Crystal & Symmetry & System & Theory & Remark & Result \\
\hline
Zn2Na2O3 & P4_32_12 & at T = 300 K & DFT-r2SCAN & - & lattice thermal conductivity (a) 3.7 W/(m K); lattice thermal conductivity (b) 3.7 W/(m K); lattice thermal conductivity (c) 3.6 W/(m K) \\
Ba3Y2TcO9 & P-3m1 & - & DFT-r2SCAN & has imaginary modes; may be too low, without LO-TO splitting & highest phonon frequency 775 cm-1 \\